Simulation summary

Calculations on an Al atom (bonded to 3 N at 1.87 to 1.90 Å; 1.9 Å from the defect's centre; 6.2 Å into the Al0.25Ga0.75N from the interface at the N face (000-1) of GaN) at an N vacancy (charge 0; spin moment 1 μB; 6.1 Å into the Al0.25Ga0.75N from the interface at the Ga face (0001) of GaN) in a stack of coherent epitaxial film of Al0.25Ga0.75N on the (0001) surface of GaN with PBEsol ΔSCF on HSE06 geometries (remark: atoms' shifts narrowly missed their lab check; one small model of the interface; the alloy is an ordered stand-in; the frozen core made Al's shifts 12% off in test molecules) yield an initial-state part of the Al 2p shift (relative to the mean line inside the Al0.25Ga0.75N without the defect) of 0.62 eV.

With PBEsol ΔSCF on HSE06 geometries, we obtain for an Al atom (bonded to 5 O at 1.84 to 2.12 Å and 1 As at 2.73 Å; bonded to the added O; 1.4 Å into the amorphous Al2O3 from the interface) at an As dangling bond (backed by one Al, one Ga and one In) with added OH (charge -1; spin moment 1 μB; 0.1 Å into the In0.5Ga0.5As from the interface) in a stack of Al2O3 on the As-terminated In0.5Ga0.5As(001) surface (remark: atoms' shifts narrowly missed their lab check; one small model of the interface; the alloy is an ordered stand-in; the passivant doesn't stay bonded at the defect; the defect has rebonded away from its first site; the frozen core made Al's shifts 12% off in test molecules) an initial-state part of the Al 2p shift (relative to the mean line inside the amorphous Al2O3 without the defect) of 0.18 eV and a final-state (screening) part of the Al 2p shift (relative to the mean line inside the amorphous Al2O3 without the defect) of -0.91 eV.

With PBEsol ΔSCF on HSE06 geometries, we obtain for an Al atom (bonded to 2 O at 1.77 to 1.79 Å, 1 C at 1.97 Å and 1 Al at 2.59 Å; 2.0 Å from the defect's centre; 1.1 Å into the amorphous Al2O3 from the interface at the C face (000-1) of 4H-SiC) at an O vacancy (charge -1; spin moment 1 μB; 1.8 Å into the amorphous Al2O3 from the interface at the C face (000-1) of 4H-SiC) in a stack of 4H-SiC(0001)/Al2O3 interface structure (remark: atoms' shifts narrowly missed their lab check; one small model of the interface; the frozen core made Al's shifts 12% off in test molecules) an initial-state part of the Al 2p shift (relative to the same atom without the defect) of -0.77 eV and a final-state (screening) part of the Al 2p shift (relative to the same atom without the defect) of -0.59 eV.